Calculated properties

1. zinc-blende gallium arsenide, O_{As}-Te_{As} complex, charge +1, spin 1/2, about C1 symmetry, nucleus: Ga with 4 As at 2.45 Å, 4.05 Å from the atom with the most spin, the lower in isotropic coupling's size of 2 such: HSE06 hybrid DFT (remark: this charge is never the stable one; the isotropic part lacks core polarization) ⁶⁹Ga isotropic hyperfine coupling 121 MHz, ⁶⁹Ga anisotropic hyperfine parameter b (A∥ = a + 2b) 5.46 MHz
2. ZrO₂:(Y,V) in the polar Pca2₁ phase, on 6.25% and 6.25% of cation sites respectively, no applied stress, one quasirandom Zr₂₈Y₂V₂O₆₄ supercell, single-domain homogeneous reversal by way of the T phase (P4_2/nmc): r²SCAN+rVV10 mean anion displacement between the two polarization states, relative to the cations 0.447 Å, mean effective charge of an anion over its switching displacement -1.92 e
3. an O vacancy near the interface of Al-doped HfO2/SiO2 on Si(001), 0.5 Å into the amorphous SiO2 from interface 2, the first interface of SiO2 with HfO2: HISS (remark: one site in one model; shallow levels aren't counted) stable charge state throughout the Si band gap 0.00 e
4. normal Hf-O bond in the near-interface region of HfO₂ on Ge(001), 1.8 Å into the amorphous HfO2 from interface 1, the upper (001) face of Ge against HfO2, total charge 0, reaction: among the atoms of Hf-O + H2O, a step that breaks Ge-Ge, O-Hf, O-Hf, Hf-O and O-H and forms Ge-O, Hf-O, Hf-O and O-H: r²SCAN + transition-state theory with a kT/h prefactor (remark: one path at one site in one model; a more direct path may be much lower; an end point may not be fully relaxed; the path dips below its start; r2SCAN's zero-point terms may not suit the hybrids; not checked against measurements) log10(k_forward [s⁻¹]), ZPE included, at 125 °C -5.1, log10(k_forward [s⁻¹]), ZPE included, at 400 °C 2.5
5. interstitial H atom in the subsurface layers of the Co/Si-terminated CoSi₂(110) slab, least strongly bound atom of the H adlayer (9.9 nm⁻², 8 per cell), lowest-energy site at a depth of 2.15 to 4.3 Å, other adatoms remaining on the surface: rev-vdW-DF2 max. host atom displacement (combined effect of all H in the cell) 0.19 Å, lattice distortion energy of the host per cell, induced by all H atoms together 0.42 eV
6. reaction Ir(MeCp)(cod)* → Ir(cod)* + (MeCp)* on Ir(211), cod: 1,5-cyclooctadiene: harmonic transition-state theory on RPBE//rev-vdW-DF2 (remark: an adsorbate's ring lies on the surface, and has nearly left its metal) log10(k1/s⁻¹), forward step, T = 200 °C 10.1, log10(k1/s⁻¹), forward step, T = 300 °C 10.6, log10(k1/s⁻¹), forward step, T = 400 °C 10.9
7. amorphous oxide of Ga and Zn in the atomic ratio 1:1, O atom (neighbours Ga at 1.86 Å (which has 4 O), Ga at 1.86 Å (3 O), Zn at 2.01 Å (4 O); 2.89 Å from the defect) at an O vacancy holding one H (charge 0; as H on metal; the missing O was bonded to 2 Ga and 1 Zn; nearest metals Ga at 1.8 Å, Ga at 1.8 Å, Ga at 3.5 Å, Zn at 3.6 Å and Zn at 3.6 Å): r2SCAN meta-GGA (remark: a learned potential made the glass; this form is never the stable one in HSE06) integrated s spin density within the atom's PAW sphere 0.009 electrons, spin-up minus spin-down p occupancy of the atom's PAW sphere 0.064 electrons
8. MgO (magnesium oxide) (Fm3̄m), Al_{Mg}-Hᵢ complex, charge +1, spin 1/2, about Cs symmetry, nucleus: O with 1 H at 1.91 Å and 6 Mg at 2.06 to 2.18 Å, 1.91 Å from the atom with the most spin, mean of 2 alike: HSE06 hybrid DFT (remark: this charge is never the stable one) site-projected net spin of p character (PAW sphere) 0.105 electrons